DD-RSH-CAM gives bismuth on the aluminum site in luzonite Ga$_{3}$AlAs$_{4}$ (atomically ordered alloy) a distance from the Bi atom to its nearest neighbour, As (charge +2) of 2.67 Å and a displacement of the Bi atom from the lattice site (charge +2) of 0.00 Å.